breakdown of Al(CH3)2F already adsorbed on rhodium (111) into Al(CH3)F* and CH3* by rev-vdW-DF2 → stretched Al-C bond length in the TS geometry (bond breaking) 2.46 angstrom, transition-state imaginary-mode wavenumber with immobile slab atoms, sign dropped 62 cm-1, transition-state net Bader charge of the adsorbate 0.77 e, ZPVE correction to the forward barrier height -0.01 eV
boron-doped wurtzite Al0.75Sc0.25N (12.5% of cation sites), unstressed single-domain crystal, disorder represented by a single Al30Sc12B6N48 quasirandom cell by DFT-PBEsol (remark: the same calculation in r2SCAN+rVV10 missed its lab check) → piezoelectric coefficient d33 25.6 pm/V, piezoelectric coefficient d31 -9.0 pm/V, piezoelectric coefficient d15 -2.2 pm/V, film piezoelectric modulus d33,f under substrate clamping, along c 14.69 pm/V
vinyltrimethylsilane adsorbed on α-cristobalite SiO2(101) with 4.9 single silanols per nm², non-dissociative adsorption, θ = 0.61 nm⁻² by ωB97M-V//r2SCAN+rVV10 (remark: the same calculation in r2SCAN+rVV10 missed its lab check) → E_slab+ads − E_slab − E_ads,free -0.63 eV
boron–tungsten neutral-atom pair in isolation, zero of energy at infinitely separated atoms, lowest electronic state obtained by scalar-relativistic r2SCAN (remark: not checked against measurements; lacks spin-orbit coupling, which matters here) → pair potential V(r) at r = 1.3 Å 6.714 eV, pair potential V(r) at r = 1.4 Å 2.569 eV, pair potential V(r) at r = 1.5 Å -0.001 eV, pair potential V(r) at r = 1.6 Å -1.546 eV, pair potential V(r) at r = 1.8 Å -2.775 eV